At the DFT (PBEsol) level, Li2TaNbO6 (R3) (-2.25% biaxial strain in the (11-20) plane, other dimensions held) (remark: doubtful) shows an electron effective mass of 1.11 m0.
At the DFT (PBEsol) level, FeSi (P213) (on the lattice of RuSi) shows a magnetization M of 0.5 μ_B/atom. When unstrained FeSi (phase not stated) is measured, the saturation moment per atom is 0.1 μB (5 K, disordered alloy, per Fe atom, magnetisation measurements).
At the rev-vdW-DF2 level, Si shows a bulk modulus B_0 of 89 GPa. In the lab, it shows a bulk modulus of 98 GPa (diamond).
According to r2SCAN meta-GGA, LiPdGaF6 (P-31c) (+1% biaxial strain in the (0001) plane) has an average volume per atom of 11 Å³ per atom.
At the rev-vdW-DF2 level, ordered GeS₀.₅Se₀.₅ (P2₁/m, no. 11) shows an electron effective mass of 0.25 m0.
According to DFT (PBEsol), Co7Ni (Pmm2) has an average volume per atom of 10 Å³ per atom.
According to PBE+D3(BJ), YLuCl6 (C2) has an a-axis lattice constant of 6.769 Å, a b of 11.68 Å, a lattice parameter c of 6.377 Å, a D_calc of 3.354 g cm⁻³, a ⟨d_NN⟩ of 2.600 Å and a lattice angle β of the conventional cell of 110.6 deg.
According to DFT (PBEsol), Ga1 In2 N6 Sc2 Y1 (C2, no. 5) (pressurized to 2 GPa) has a calculated minimum direct band gap of 1.685 eV.
At the r2SCAN meta-GGA level, Al2 B1 In1 N4 (P3m1, no. 156) shows an a-axis lattice constant of 3.101 Å, a lattice parameter c of 10.14 Å, a D_calc of 4.635 g cm⁻³ and a ⟨d_NN⟩ of 1.796 Å.
According to optB88-vdW, B2NP (P-6m2) has an E_form of 0.1 eV/atom.
According to DFT (PBEsol), Ag3 Nb1 Se4 (P4̄2m, no. 111) has a relative energy vs. P4̄3m ordering of 92.02 meV per atom.
According to DFT (PBE), La1 Lu1 O6 Y2 (P3m1, no. 156) has a D_calc of 6.877 g cm⁻³, a ⟨d_NN⟩ of 2.305 Å, an a-axis lattice constant of 3.718 Å, a lattice parameter c of 11.86 Å and an avg. NN distance at the Lu site (4 neighbors) of 2.222 Å.
At the r2SCAN meta-GGA level, Cr1 Na1 Se2 (C2/m, no. 12) (remark: not the ground state; doubtful) shows an electron effective mass of 0.54 m0.
At the DFT (PBE) level, Lu1 Ru2 Si2 (I4/mmm, no. 139) shows a density of electronic states g(E) within roughly 0.2 eV on either side of the Fermi level of 0.503 states/eV per atom.
At the PBE0 level, Hf1 O8 Sn3 (Pm, no. 6) (+1.6% [100] uniaxial strain, lateral dimensions fixed) shows a calculated bandgap of 4.5 eV.
According to DFT (PBE), Au3Ni (Pm-3m) (on the lattice of Pt3Ni) has a bulk modulus B_0 of 277 GPa.
According to TPSS, Ir1 Pt3 Si4 (Pm, no. 6) has a density of electronic states g(E) within roughly 0.2 eV on either side of the Fermi level of 0.241 states/eV per atom.
According to DFT (PBEsol), V2FeAu (P4/mmm) (at 12 GPa) has a density of electronic states g(E) within roughly 0.2 eV on either side of the Fermi level of 1.331 states/eV per atom, a mean Fermi velocity ⟨v_F⟩ of 2.577 10⁵ m/s, an electron spin polarization in an energy window around E_F of 10.29 % and a largest atomic spin magnetic moment of 0.863 μ_B.
At the DFT (PBEsol) level, O5 S1 Ti1 (Pnma, no. 62) (ε_biax = -1.6% in the (001) plane) shows a ΔE vs. the undeformed cell of 4.500 meV per atom and a half-trace of the in-plane stress tensor (compression negative) of -3.027 GPa.
According to DFT (PBE), Al1 La3 O6 (R3̄, no. 148) has an average volume per atom of 16 Å³ per atom.
At the PET-MAD-S 1.6 (machine-learned potential) level, ordered W₀.₅Mo₀.₅Sb (P6̄m2, no. 187) (ε_biax = +1.6% in the (101̄0) plane) shows an average volume per atom of 20 Å³ per atom.
At the r2SCAN meta-GGA level, a two-dimensional crystal of Te2 W1 shows a density of electronic states g(E) within roughly 0.2 eV on either side of the Fermi level of 0.115 states/eV per atom.
At the PET-OMat-S (machine-learned potential) level, Au3 Fe2 Ni3 (Pmmm, no. 47) shows an E_form of 0.1 eV/atom.
At the SCAN level, As1 I1 Lu1 Rb1 (R3m, no. 160) shows an E_form of -1.4 eV/atom.